{"formula": "wurtzite AlN alloyed with Sc at 16.7% of the cation sites", "case": "no applied stress, one quasirandom Al40Sc8N48 supercell, single-domain homogeneous reversal by way of the h-BN-type structure", "xc": "r2SCAN", "spontaneous polarization (half the charge switched along c) [μC/cm²]": 123.5}
{"formula": "wurtzite Ga0.75Sc0.25N alloyed with B at 2.08% of the cation sites", "case": "no applied stress, one quasirandom Ga35Sc12BN48 supercell, single-domain homogeneous reversal by way of the h-BN-type structure", "xc": "LDA", "spontaneous polarization (half the charge switched along c) [μC/cm²]": 123.6}
{"formula": "wurtzite GaN with Sc on 8.33% of the cation sites", "case": "(0001) film at 0% biaxial strain, one quasi-random Ga44Sc4N48 cell, uniform polarization reversal through the layered hexagonal structure", "xc": "PBEsol", "spontaneous polarization (half the charge switched along c) [μC/cm²]": 130.1}
{"formula": "wurtzite Al0.75Sc0.25N alloyed with Y at 12.5% of the cation sites", "case": "no applied stress, one quasirandom Al30Sc12Y6N48 supercell, single-domain homogeneous reversal by way of the h-BN-type structure", "xc": "r2SCAN+rVV10", "spontaneous polarization (half the charge switched along c) [μC/cm²]": 103.1, "mean travel of the anions relative to the cations [Å]": 1.022, "effective charge of an anion over its travel [e]": -3.03}
{"formula": "wurtzite GaN with Sc on 16.7% of the cation sites", "case": "(0001) film at +1% biaxial strain, one quasi-random Ga40Sc8N48 cell, uniform polarization reversal through the layered hexagonal structure", "xc": "r2SCAN+rVV10", "spontaneous polarization (half the charge switched along c) [μC/cm²]": 121.8, "mean travel of the anions relative to the cations [Å]": 1.198, "effective charge of an anion over its travel [e]": -3.03}
{"formula": "substoichiometric polar Pca2_1 Hf0.25Zr0.75O2 with uncompensated oxygen vacancies occupying 3.12% of the O sublattice", "case": "no applied stress, Zr24Hf8O62 quasirandom supercell (one configuration), homogeneous reversal via polar-spacer layer interchange", "xc": "r2SCAN+rVV10", "remark": "not checked against measurements; an electronic state is unsure", "spontaneous polarization (half the charge switched along c) [μC/cm²]": 54.9}
{"formula": "wurtzite AlN alloyed with B at 16.7% of the cation sites", "case": "(0001) film, -1% biaxial strain, Al40B8N48 SQS cell, homogeneous polarization switching via the h-BN-like structure", "xc": "r2SCAN+rVV10", "spontaneous polarization (half the charge switched along c) [μC/cm²]": 147.8, "mean travel of the anions relative to the cations [Å]": 1.178, "effective charge of an anion over its travel [e]": -2.95}
{"formula": "o-HfO2 (Pca2₁, polar)", "case": "(111)-oriented layer strained biaxially by 0%, whole-crystal polarization flip where former spacer layers turn polar and former polar layers turn into spacers", "xc": "PBEsol", "remark": "not checked against measurements", "spontaneous polarization (half the charge switched along c) [μC/cm²]": 54.4}
{"formula": "wurtzite GaN with Sc on 33.3% of the cation sites", "case": "(0001) film at -3% biaxial strain, one quasi-random Ga32Sc16N48 cell, uniform polarization reversal through the layered hexagonal structure", "xc": "r2SCAN", "spontaneous polarization (half the charge switched along c) [μC/cm²]": 131.1}
{"formula": "wurtzite Al0.67Sc0.33N:Zn (12.5% of cation sites) with compensating N vacancies (4.17% of N sites)", "case": "no applied stress, one quasirandom Al26Sc16Zn6N46 supercell, single-domain homogeneous reversal by way of the h-BN-type structure", "xc": "LDA", "spontaneous polarization (half the charge switched along c) [μC/cm²]": 81.7}
{"formula": "wurtzite ZnO with Mg on 50% of the cation sites", "case": "(0001) film at +1% biaxial strain, one quasi-random Zn24Mg24O48 cell, uniform polarization reversal through the layered hexagonal structure", "xc": "PBEsol", "spontaneous polarization (half the charge switched along c) [μC/cm²]": 75.9}
{"formula": "o-Hf0.25Zr0.75O2 (Pca2₁, polar)", "case": "no applied stress, Zr24Hf8O64 quasirandom supercell (one configuration), homogeneous reversal via polar-spacer layer interchange", "xc": "r2SCAN+rVV10", "remark": "not checked against measurements", "spontaneous polarization (half the charge switched along c) [μC/cm²]": 53.7}
{"formula": "wurtzite AlN with Sc on 33.3% of the cation sites", "case": "(0001) film at -1% biaxial strain, one quasi-random Al32Sc16N48 cell, uniform polarization reversal through the layered hexagonal structure", "xc": "PBEsol", "spontaneous polarization (half the charge switched along c) [μC/cm²]": 115.6}
{"formula": "wurtzite GaN alloyed with B at 4.17% of the cation sites", "case": "(0001) film, 0% biaxial strain, Ga46B2N48 SQS cell, homogeneous polarization switching via the h-BN-like structure", "xc": "PBEsol", "spontaneous polarization (half the charge switched along c) [μC/cm²]": 136.1}
{"formula": "o-ZrO2 (Pca2₁, polar)", "case": "(001)-oriented layer strained biaxially by +2%, whole-crystal polarization flip where former spacer layers turn polar and former polar layers turn into spacers", "xc": "PBEsol", "remark": "not checked against measurements", "spontaneous polarization (half the charge switched along c) [μC/cm²]": 46.5}
{"formula": "wurtzite AlN alloyed with B at 4.17% of the cation sites", "case": "(0001) film, 0% biaxial strain, Al46B2N48 SQS cell, homogeneous polarization switching via the h-BN-like structure", "xc": "r2SCAN+rVV10", "spontaneous polarization (half the charge switched along c) [μC/cm²]": 137.1, "mean travel of the anions relative to the cations [Å]": 1.171, "effective charge of an anion over its travel [e]": -2.97}
{"formula": "wurtzite ZnO alloyed with Mg at 66.7% of the cation sites", "case": "no applied stress, one quasirandom Mg32Zn16O48 supercell, single-domain homogeneous reversal by way of the h-BN-type structure", "xc": "r2SCAN+rVV10", "spontaneous polarization (half the charge switched along c) [μC/cm²]": 78.3, "mean travel of the anions relative to the cations [Å]": 1.142, "effective charge of an anion over its travel [e]": -2.01}
{"formula": "wurtzite Al0.67Sc0.33N alloyed with Y at 8.33% of the cation sites", "case": "(0001) film, +2% biaxial strain, Al28Sc16Y4N48 SQS cell, homogeneous polarization switching via the h-BN-like structure", "xc": "r2SCAN", "spontaneous polarization (half the charge switched along c) [μC/cm²]": 87.8}
{"formula": "wurtzite GaN alloyed with Sc at 50% of cation sites, where Sc-containing and Sc-free basal cation planes alternate", "case": "homogeneous ferroelectric switching via the layered hexagonal (h-BN-like) state, Ga24Sc24N48 supercell, zero external stress", "xc": "r2SCAN", "spontaneous polarization (half the charge switched along c) [μC/cm²]": 108.0}
{"formula": "wurtzite AlN alloyed with Sc at 16.7% of cation sites, with Sc filling contiguous (0001) planes in turn", "case": "homogeneous ferroelectric switching via the layered hexagonal (h-BN-like) state, Al40Sc8N48 supercell, zero external stress", "xc": "r2SCAN", "spontaneous polarization (half the charge switched along c) [μC/cm²]": 126.9}
{"formula": "o-Hf0.5Zr0.5O2 (Pca2₁, polar)", "case": "(111) film with εxx = εyy = +2% in the film plane, one Hf16Zr16O64 SQS supercell, homogeneous reversal, former spacer layers carrying the polarization afterwards and former polar layers acting as spacers", "xc": "LDA", "remark": "not checked against measurements", "spontaneous polarization (half the charge switched along c) [μC/cm²]": 51.8}
{"formula": "wurtzite GaN alloyed with Y at 33.3% of the cation sites", "case": "no applied stress, one quasirandom Ga32Y16N48 supercell, single-domain homogeneous reversal by way of the h-BN-type structure", "xc": "r2SCAN+rVV10", "spontaneous polarization (half the charge switched along c) [μC/cm²]": 106.0, "mean travel of the anions relative to the cations [Å]": 1.163, "effective charge of an anion over its travel [e]": -3.01}
{"formula": "wurtzite Al0.75Sc0.25N alloyed with B at 8.33% of the cation sites", "case": "(0001) film, +1% biaxial strain, Al32Sc12B4N48 SQS cell, homogeneous polarization switching via the h-BN-like structure", "xc": "LDA", "spontaneous polarization (half the charge switched along c) [μC/cm²]": 115.3}
{"formula": "wurtzite AlN alloyed with Y at 16.7% of the cation sites", "case": "(0001) film, -2% biaxial strain, Al40Y8N48 SQS cell, homogeneous polarization switching via the h-BN-like structure", "xc": "PBEsol", "spontaneous polarization (half the charge switched along c) [μC/cm²]": 130.2}
{"formula": "scandium-doped wurtzite AlN, 50% of cation sites, column-ordered along the c direction", "case": "homogeneous ferroelectric switching via the layered hexagonal (h-BN-like) state, Al24Sc24N48 supercell, zero external stress", "xc": "PBEsol", "spontaneous polarization (half the charge switched along c) [μC/cm²]": 66.5}
{"formula": "wurtzite AlN with Gd on 33.3% of the cation sites", "case": "stress-free, one quasi-random Al32Gd16N48 cell, uniform polarization reversal through the layered hexagonal structure", "xc": "r2SCAN", "spontaneous polarization (half the charge switched along c) [μC/cm²]": 108.0}
{"formula": "wurtzite GaN alloyed with Gd at 16.7% of the cation sites", "case": "(0001) film, -2% biaxial strain, Ga40Gd8N48 SQS cell, homogeneous polarization switching via the h-BN-like structure", "xc": "r2SCAN", "spontaneous polarization (half the charge switched along c) [μC/cm²]": 129.2}
{"formula": "wurtzite Ga0.75Sc0.25N with B on 12.5% of the cation sites", "case": "stress-free, one quasi-random Ga30Sc12B6N48 cell, uniform polarization reversal through the layered hexagonal structure", "xc": "r2SCAN", "spontaneous polarization (half the charge switched along c) [μC/cm²]": 122.4}
{"formula": "wurtzite Ga0.75Sc0.25N with Y on 8.33% of the cation sites", "case": "stress-free, one quasi-random Ga32Sc12Y4N48 cell, uniform polarization reversal through the layered hexagonal structure", "xc": "r2SCAN+rVV10", "spontaneous polarization (half the charge switched along c) [μC/cm²]": 112.8, "mean travel of the anions relative to the cations [Å]": 1.164, "effective charge of an anion over its travel [e]": -3.02}
{"formula": "wurtzite Al0.67Sc0.33N alloyed with Ga at 8.33% of the cation sites", "case": "(0001) film, 0% biaxial strain, Al28Sc16Ga4N48 SQS cell, homogeneous polarization switching via the h-BN-like structure", "xc": "PBEsol", "spontaneous polarization (half the charge switched along c) [μC/cm²]": 110.0}
{"formula": "wurtzite AlN with Sc on 25% of the cation sites, with the dopants filling adjacent basal planes in turn", "case": "stress-free, Al36Sc12N48 cell, uniform polarization reversal through the layered hexagonal structure", "xc": "PBEsol", "spontaneous polarization (half the charge switched along c) [μC/cm²]": 122.6}
{"formula": "Al0.83Sc0.17N in the wurtzite structure with 2.08% of its cations and 2.08% of its nitrogen atoms removed to form compensating vacancies", "case": "no applied stress, one quasirandom Al39Sc8N47 supercell, single-domain homogeneous reversal by way of the h-BN-type structure", "xc": "LDA", "spontaneous polarization (half the charge switched along c) [μC/cm²]": 115.3}